Simulation summary

We ran PBEsol on the lead mercury selenide PbHgSe₂ (I-42d) (remark: doubtful: the cell is unstable against strain in DFT) and found that its elastic stiffness coefficient c11 is 47.88 GPa, its elastic stiffness coefficient c12 is 40.50 GPa, its elastic stiffness coefficient c13 is 38.98 GPa, its elastic stiffness coefficient c33 is 40.85 GPa and its elastic stiffness coefficient c44 is -2.10 GPa.

We ran HSE06 on Fr3KBr4 (Cmmm) (+1.5% uniaxial strain along [010]) and found that its unit-cell parameter a is 10.34 Å, its b-axis length is 14.83 Å, its c lattice constant is 5.148 Å, its ρ is 4.324 g/cm^3, its average nearest-neighbor distance is 3.593 Å and its min. K–1NN distance is 3.517 Å.

We ran HSE06 on the ruthenium aluminum silicide Ru₆Al₅Si (Cmmm) and found that its ΔE_f is -0.87 eV per atom.

We ran r2SCAN on Al₄As₃Sb (I2₁2₁2₁) and found that its calculated E_g is 1.61 eV.

When Si₄GeSn₃ (P3m1) (-0.8% biaxial strain parallel to (0001)) is calculated with N12, the mean density of states in a window of roughly ±0.2 eV centred on E_F is 0.019 states/eV per atom, the strain energy is 1.716 meV per atom and the average in-plane stress (tensile positive) is -1.280 GPa.

We ran PET-OMat-S (machine-learned potential) on the scandium silver titanium selenide ScAgTiSe₄ (Imma) (remark: without LO-TO splitting) and found that its highest optical phonon frequency at Γ is 278 cm-1.

When ScRuIn₅ intermetallic (P4/mmm) is calculated with PET-OMat-S (machine-learned potential) (remark: without LO-TO splitting), the highest optical phonon frequency at Γ is 203 cm-1.

When Rh4Pt6Ni2CuAu3 (P1) is calculated with LDA, the mean density of states in a window of roughly ±0.4 eV centred on E_F is 1.369 states/eV per atom, the spin polarization ratio near the Fermi energy is -4.06 % and the maximum site-projected spin moment is 0.370 Bohr magnetons.

When C₁₈H₁₄N₂S₄ (P2₁/c) ((100)-plane biaxial strain: +1%, cell clamped out of plane) is calculated with rVV10, the calculated E_g is 2.14 eV.

When Zn₂Cd₃Te₄Se (Cm) is calculated with r2SCAN, the direction-averaged hole mass m_h (harmonic mean) is 0.227 m0.

We ran HSE06 on GaCuSi₂O₆ (R3) ((0001)-plane biaxial strain: +2%, cell clamped out of plane) and found that its calculated E_g^dir is 2.330 eV, its strain energy is 12.88 meV per atom and its average in-plane stress (tensile positive) is 11.58 GPa.

When Pt₄CuZn₃ intermetallic (I4/mmm) is calculated with rev-vdW-DF2 (remark: doubtful: it includes the strain energy of another functional's geometry), the ΔE_f is -0.46 eV per atom.